Computed values

Q: What does r2SCAN give for tetragonal GaPPd<sub>5</sub> [P4/mmm, tetragonal]?
A: The density of states within about 0.4 eV of the Fermi energy is 0.172 states/eV per atom.